First-principles data

formula; symmetry; theory; surface formation energy [J/m2]
(041) YSrF₅ surface; C2/c; DFT-r2SCAN; 0.60